{"formula": "Pt3Zr2S2Se8", "sg": "P-3m1", "case": "substitutional chlorine impurity at the sulfur site, on 1 of 6 sublattice sites", "xc": "GFN1-xTB (tight binding)", "remark": "doubtful: it relaxed to a cell whose proportions differ from the given one's by over 8%", "electronic DOS in a window of about ±0.4 eV centered on the Fermi energy [states/eV per atom]": 0.565}
{"formula": "NbVSe2S2", "sg": "P3m1", "case": "substitutional bromine impurity at the selenium site (next to 3 Nb), on 1 of 8 sublattice sites", "xc": "vdW-DF-cx", "electronic DOS in a window of about ±0.4 eV centered on the Fermi energy [states/eV per atom]": 0.635, "degree of spin polarisation around EF [%]": 19.50, "maximum spin magnetic moment on a single atom [Bohr magnetons]": 0.890}
{"formula": "Si6GeC2Sn3", "sg": "Cm", "xc": "DFT-r2SCAN", "remark": "doubtful", "electronic DOS in a window of about ±0.4 eV centered on the Fermi energy [states/eV per atom]": 0.277}
{"formula": "diamond-cubic Ge", "sg": "Fd-3m", "case": "P substituting for Ge, 1 in 32", "xc": "DFT (LDA)", "electronic DOS in a window of about ±0.4 eV centered on the Fermi energy [states/eV per atom]": 0.121}
{"formula": "GaAl2In3As3Sb3", "sg": "Cm", "case": "substitutional germanium impurity at the indium site (site 2 of 2), dopant: Ge, 16.7%", "xc": "DFT-PBE", "remark": "doubtful", "electronic DOS in a window of about ±0.4 eV centered on the Fermi energy [states/eV per atom]": 0.152}
{"formula": "Ti3IrSi4", "sg": "Pm", "case": "Bi substituting for Si (site 4 of 4), 25% Bi", "xc": "DFT (LDA)", "electronic DOS in a window of about ±0.4 eV centered on the Fermi energy [states/eV per atom]": 0.610}
{"formula": "ZrTiCN", "sg": "R3m", "xc": "WC", "electronic DOS in a window of about ±0.4 eV centered on the Fermi energy [states/eV per atom]": 0.300}
{"formula": "TaMoS4", "sg": "P-6m2", "case": "neutral S vacancy (next to 3 Ta), 24-atom cell", "xc": "DFT-PBEsol", "electronic DOS in a window of about ±0.4 eV centered on the Fermi energy [states/eV per atom]": 0.250}